Computed values

According to RPBE ΔSCF on r²SCAN+rVV10 geometries, an N atom (bonded to H and 2 C) of intact adsorbed imidazole on half-monolayer (2×1) phase of O in triply coordinated sites on Mo(110) (coverage 0.89 per nm²) (remark: its lab check passed, but had no case like this; at best metastable, as a reacted form is lower) has a core-level N 1s binding energy (from the Fermi level, calibrated to one measured line) of 401.19 eV. According to RPBE ΔSCF on r²SCAN+rVV10 geometries, an N atom (bonded to 2 C and Hf) of intact adsorbed Hf(NEtMe)4 on bare Ru(0001) surface (coverage 0.63 per nm²) (remark: its lab check passed, but had no case like this; the hole is probably overscreened in this small cell; a charge-transfer final state, so the main line may lie higher) has a core-level N 1s binding energy (from the Fermi level, calibrated to one measured line) of 397.88 eV. According to PBEsol ΔSCF on r²SCAN+rVV10 geometries, an N atom (bonded to 3 C and Sn; one of 2 alike) of gaseous bis(1-dimethylamino-2-methyl-2-propoxo)tin (Sn(dmamp)2) (isolated molecule) has a core-level N 1s binding energy (from the vacuum level, calibrated to one measured line) of 404.97 eV and a core-level N 1s binding-energy shift (relative to N bonded to 3 H in gaseous NH3) of -0.55 eV. According to RPBE ΔSCF on r²SCAN+rVV10 geometries, an N atom (in H7NSi3; bonded to 3 Si, and to Si of the surface) of reacted trisilylamine (split into H7NSi3 (on Co and Si), H (on Co) and H (on Co and Si)) on adsorbate-free (111) surface of CoSi$_2$ with Si/Co/Si as its top three atomic layers (coverage 0.91 per nm²) (remark: its lab check passed, but had no case like this; other products may be lower) has a core-level N 1s binding energy (from the Fermi level, calibrated to one measured line) of 397.99 eV. At the PBEsol ΔSCF on r²SCAN+rVV10 geometries level, an N atom (in C6H19GaN3; bonded to 2 C and Ga; accepting an H bond from O) of reacted Ga(NMe2)3 (turned into C6H19GaN3 (with H from the slab, on O)) on α-cristobalite SiO$_2$ (101) with silanol number α$_{OH}$ = 4.9 nm⁻² (single silanols) (coverage 0.61 per nm²) (remark: its lab check passed, but had no case like this; other products may be lower) shows a core-level N 1s binding energy (from the vacuum level of the adsorbate-free surface, calibrated to one measured line) of 404.52 eV. At the HSE06 ΔSCF on r²SCAN+rVV10 geometries level, an N atom (in C6H18HfN3; bonded to 2 C and Hf; one of 3 alike) of the adsorbed product of the step O-H* + Hf(NMe2)4 → O-Hf(NMe2)3* + HNMe2 on Si$_3$N$_4$(0001) (β phase, OH: 6.0 nm⁻², NH: 6.0 nm⁻²) (coverage 0.67 per nm²) (remark: its lab check passed, but had no case like this; the surface is metastable, as it has a lower form; the product may have lower forms) shows a core-level N 1s binding energy (from the vacuum level of the adsorbate-free surface, calibrated to one measured line) of 403.33 eV and a core-level N 1s binding-energy shift (relative to the substrate's own line) of 0.43 eV. At the HSE06 ΔSCF on r²SCAN+rVV10 geometries level, an N atom (in C10H24MoN3; bonded to C and Mo; one of 2 alike) of the adsorbed product of the step Si-H* + Mo(NtBu)2(NMe2)2 → Si-Mo(NtBu)2(NMe2)* + HNMe2 on H-terminated Si(100)-(2×1) (one H per dimer atom) (coverage 0.85 per nm²) (remark: its lab check passed, but had no case like this; the product may have lower forms) shows a core-level N 1s binding energy (from the vacuum level of the adsorbate-free surface, calibrated to one measured line) of 401.90 eV. At the HSE06 ΔSCF on r²SCAN+rVV10 geometries level, an N atom (in C6H16HfN2; bonded to 2 C and Hf) of the adsorbed product of the step O-H* + O-Hf(NEtMe)3* → (O)2Hf(NEtMe)2* + HNEtMe (earlier: Hf(NEtMe)4 binds at O-H and loses NEtMe as HNEtMe) on OH-terminated m-HfO$_2$(001) (7.6 bridging OH nm⁻²) (coverage 0.95 per nm²) (remark: its lab check passed, but had no case like this; the product may have lower forms) shows a core-level N 1s binding energy (from the vacuum level of the adsorbate-free surface, calibrated to one measured line) of 402.75 eV. According to HSE06 ΔSCF on r²SCAN+rVV10 geometries, an N atom (bonded to 2 C and Si, and to In of the surface) of intact adsorbed SiH3(NiPr2) on pristine am-InGaZnO$_4$ surface (coverage 0.86 per nm²) (remark: its lab check passed, but had no case like this; one small patch, and a learned potential made the glass; partly dissociated, with a bond stretched by over 18%; at best metastable, as a reacted form is lower; a bond of the surface opens) has a core-level N 1s binding energy (from the vacuum level of the adsorbate-free surface, calibrated to one measured line) of 404.76 eV. At the r²SCAN ΔSCF on r²SCAN+rVV10 geometries level, an N atom (bonded to 2 C and Si, and to Ti of the surface; one of 2 alike) of intact adsorbed SiH(NMe2)3 on bare, unpassivated (100) TiN (coverage 0.86 per nm²) (remark: its lab check passed, but had no case like this; the hole is probably overscreened in this small cell) shows a core-level N 1s binding energy (from the Fermi level, calibrated to one measured line) of 399.56 eV, a core-level N 1s binding-energy shift (relative to the substrate's own line) of 2.34 eV and a final-state (screening) part of the N 1s shift (relative to the substrate's own line) of 1.42 eV. At the r²SCAN ΔSCF on r²SCAN+rVV10 geometries level, an N atom (bonded to 2 Si and 2 Ni of the surface) of reacted NO (split into N (on Ni and Si) and O (on Si)) on pristine NiSi(010) in the Pnma setting with b as the smallest lattice parameter (coverage 0.89 per nm²) (remark: its lab check passed, but had no case like this; the thin slab distorts; the surface is metastable, as it has a lower form; other products may be lower) shows a core-level N 1s binding energy (from the Fermi level, calibrated to one measured line) of 396.55 eV. At the r²SCAN ΔSCF on r²SCAN+rVV10 geometries level, Cl/GaN(0001) at θ = 0.75 Cl per surface Ga (remark: its lab check passed, but had no case like this; the slab has an unscreened polarization field) shows a core-level N 1s binding energy (interior line, about 6 Å deep, from the vacuum level, calibrated to one measured line) of 403.50 eV. According to RPBE ΔSCF on r²SCAN+rVV10 geometries, an N atom (bonded to 2 C, and to Ta of the surface) of intact adsorbed pyridine on clean, distorted cubic TaN(100) surface (coverage 0.65 per nm²) (remark: its lab check passed, but had no case like this; the thin slab distorts; the surface is metastable, as it has a lower form; the slab is probably too thin, so it may be 0.4 eV off) has a core-level N 1s binding energy (from the Fermi level, calibrated to one measured line) of 398.30 eV and a core-level N 1s binding-energy shift (relative to the substrate's own line) of -0.15 eV. According to PBEsol ΔSCF on r²SCAN+rVV10 geometries, an N atom (in C2H6N; bonded to 2 C, and to In of the surface) of the adsorbed product of the step SiMe3(NMe2) → SiMe3* + NMe2* on bare, unpassivated (110) InP (coverage 0.68 per nm²) (remark: its lab check passed, but had no case like this; the product may have lower forms) has a core-level N 1s binding energy (from the vacuum level of the adsorbate-free surface, calibrated to one measured line) of 401.90 eV. At the r²SCAN ΔSCF level, an N atom (bonded to 5 Ti at 2.00 to 2.15 Å; 2.1 Å from the defect's centre; 1.1 Å into the electrode from the electrode's outer plane that the polarization points towards) (the higher in binding energy of 2 such) at a Ti vacancy (in the electrode's outer plane that the polarization points towards) in a stack of TiN(111)/orthorhombic Hf$_{0.5}$Zr$_{0.5}$O$_2$/TiN(111) stack with 5.6 additional O atoms per nm² (remark: atoms' shifts narrowly missed their lab check; one small model of the interface; the oxide has a head-to-head domain wall) shows a core-level N 1s binding energy (from the Fermi level, calibrated to one measured line) of 396.95 eV and a core-level N 1s binding-energy shift (relative to the mean line inside the electrode without the defect) of -0.02 eV. According to HSE06 ΔSCF on r²SCAN+rVV10 geometries, an N atom (bonded to 2 C and Hf; one of 2 alike) of intact adsorbed Hf(NMe2)4 on bare monoclinic ZrO2(-111) (coverage 0.75 per nm²) (remark: its lab check passed, but had no case like this) has a core-level N 1s binding energy (from the vacuum level of the adsorbate-free surface, calibrated to one measured line) of 402.24 eV. According to HSE06 ΔSCF on r²SCAN+rVV10 geometries, a surface N atom (bonded to 2 H and Al, and to Hf of the adsorbate; 0.1 Å above the adsorbate-free surface's top heavy atom; one of 2 alike) beside intact adsorbed HfCl4 on AlN(10$\bar{1}$0) with one NH$_2$ on each surface Al atom and one H on each surface N atom (coverage 1.08 per nm²) (remark: its lab check passed, but had no case like this) has a core-level N 1s binding energy (from the vacuum level of the adsorbate-free surface, calibrated to one measured line) of 402.71 eV and a core-level N 1s binding-energy shift (relative to the substrate's own line) of 1.77 eV. According to r²SCAN ΔSCF on r²SCAN+rVV10 geometries, an N atom (bonded to H, C and N) of intact adsorbed benzotriazole on bare Ir(111) surface (coverage 0.98 per nm²) (remark: its lab check passed, but had no case like this) has a core-level N 1s binding energy (from the Fermi level, calibrated to one measured line) of 399.56 eV. At the r²SCAN ΔSCF on r²SCAN+rVV10 geometries level, an N atom (bonded to 2 C and Si, and to Al of the surface) of intact adsorbed SiH3(NiPr2) on a-Al$_2$O$_3$ (7.2 F/nm²) (coverage 0.90 per nm²) (remark: its lab check passed, but had no case like this; one small patch, and a learned potential made the glass; the surface is metastable, as it has a lower form; a bond of the surface opens) shows a core-level N 1s binding energy (from the vacuum level of the adsorbate-free surface, calibrated to one measured line) of 405.95 eV. At the HSE06 ΔSCF on r²SCAN+rVV10 geometries level, an N atom (bonded to 2 H and C, and to Mg of the surface) of intact adsorbed aniline on bare, unpassivated (100) MgO (coverage 0.71 per nm²) shows a core-level N 1s binding energy (from the vacuum level of the adsorbate-free surface, calibrated to one measured line) of 405.12 eV. According to r²SCAN ΔSCF on r²SCAN+rVV10 geometries, an N atom (bonded to N and 2 C, and to Cu of the surface) of intact adsorbed Me2NNH2 on bare Cu(111) surface (coverage 1.14 per nm²) (remark: its lab check passed, but had no case like this; the hole is probably overscreened in this small cell) has a core-level N 1s binding energy (from the Fermi level, calibrated to one measured line) of 401.11 eV.